rhombohedral KNCO (R3m), (11$\bar{2}$0) surface plane, 6.2 Å thick by HISS -> E$_{vac}$ − E$_{VBM}$ 6.91 eV
orthorhombic Al$_3$P$_2$Sb (Imm2), (0 1 0) surface plane, 12.1 Å thick by r2SCAN -> E$_{vac}$ − E$_{VBM}$ 4.88 eV
trigonal CsCaInBr$_6$ (P312), (11$\bar{2}$0) surface plane, 3.6 Å thick by PBEsol -> E$_{vac}$ − E$_{VBM}$ 6.38 eV
triclinic RbICl (P$\bar{1}$), (1 0 0) surface plane, 4.6 Å thick by LDA -> E$_{vac}$ − E$_{VBM}$ 5.63 eV
BiAlTe3 (P21/m), (110) surface, 11.1 Å film by HSE06 -> E$_{vac}$ − E$_{VBM}$ 5.84 eV
trigonal HfW$_2$O$_8$ (P$\bar{3}$m1), two-dimensional structure, 1-layer slab by r2SCAN+D3(BJ) -> E$_{vac}$ − E$_{VBM}$ 9.33 eV
SrCaMgP$_2$, film, in (110) orientation,, around 8 Å in thickness, indices relative to the ordered structure's axes, outermost Ca exchanged for Cd by MGGAC -> E$_{vac}$ − E$_{VBM}$ 4.13 eV
tetragonal CdSe (P4$_2$/mnm), (0 0 1) surface plane, 6.5 Å thick by PBEsol -> E$_{vac}$ − E$_{VBM}$ 5.54 eV [measured: CdSe (wurtzite, P63mc): ionisation energy = 6.5 eV]